Calculations on the aqueous [V(H₂PO₄)(H₂O)₅]²⁺ ion (octahedral, triplet, ligand bound by 1 phosphoryl O, protonated at phosphoryl O ×2; ligand, in any protonation state: phosphate) with ωB97M-V/SMD//B3LYP-D4 with no outer waters yield a Wiberg bond order from vanadium to the ligand's phosphoryl O of 0.57, a smallest Wiberg bond order among the V–OH2 bonds of 0.34 and a maximum vanadium–water bond order (Wiberg) of 0.38.